Computed values

Cs3OI [P6_3/mmc] / r2SCAN+rVV10 / mean atomic volume 39 A^3/atom
potassium hypochromate [Pnma] / r2SCAN+U / mean atomic volume 17 A^3/atom
VReO6 [P2_1] / r2SCAN+rVV10 / mean atomic volume 12 A^3/atom
CaHf2O3F4 [R-3m] / HSE / mean atomic volume 12 A^3/atom
LaAcTa2O8 [I-4] / r²SCAN / mean atomic volume 15 A^3/atom
Ba2Ni3O5 [I-4m2] / r²SCAN / mean atomic volume 15 A^3/atom
CaNi2PtO6 [C2] / r²SCAN / mean atomic volume 12 A^3/atom
Co4P [P2_13] / r²SCAN / mean atomic volume 11 A^3/atom
Cs3Ag2SnAs3 [P-62m] / HSEsol / mean atomic volume 33 A^3/atom
TlMn3AlO8 [R-3m] / r2SCAN+rVV10 / mean atomic volume 14 A^3/atom
GdURu6C2 [Fm-3m] / r²SCAN / mean atomic volume 14 A^3/atom
CeOBr [P63/mmc] / r2SCAN+rVV10 / mean atomic volume 21 A^3/atom
Lu4Os7Ge6 [Im-3m] / r²SCAN / mean atomic volume 17 A^3/atom
LiAgPdI6 [R3] / r2SCAN+rVV10 / mean atomic volume 32 A^3/atom
IrPSe [P2_13] / rev-vdW-DF2 / mean atomic volume 17 A^3/atom
CaCuO2Br [Cmcm] / r2SCANh / mean atomic volume 17 A^3/atom
CaNiC2 [Amm2] / r²SCAN / mean atomic volume 12 A^3/atom
LuFe2Ga8 [I4/mmm] / r²SCAN / mean atomic volume 18 A^3/atom
KC4N3 [P-1] / r²SCAN / mean atomic volume 18 A^3/atom
RbZn2(BO3)Br2 [R32] / r²SCAN / mean atomic volume 23 A^3/atom
Ta2NiTe3 [P2_1/m] / r2SCAN+rVV10 / mean atomic volume 24 A^3/atom
Sr2GdPd4As4 [Pmmm] / r²SCAN / mean atomic volume 21 A^3/atom
AgSrI [Pnma] / r²SCAN / mean atomic volume 33 A^3/atom
Ca2C [Fm-3m] / r²SCAN / mean atomic volume 20 A^3/atom